Simulation summary

Compound & Symmetry & System & Theory & Cell volume per atom [A^3/atom] \\
\hline
Li$_{3}$Ag & Fm$\bar{3}$m, no. 225 & - & PBE+D3(BJ) & 15 \\
Ni3CuAl4 & R-3m & -2% biaxial strain in the (0001) plane & PBEsol & 12 \\
In$_{2}$PAs & I$\bar{4}$2d, no. 122 & uniaxial strain ε = +1.5% along [001] & GFN1-xTB (tight binding) & 27 \\
Al$_{2}$PAs & R3m, no. 160 & under 1 GPa & PET-OMat-S (machine-learned potential) & 22 \\